{"compound": "Ba2SnPbZr4O12", "space_group": "Amm2", "method": "WC", "remark": "doubtful: it includes the strain energy of another functional's geometry", "energy of mixing from BaPbZr2O6 and BaSnZr2O6 in the Pmm2 structure [meV/atom]": -2.927}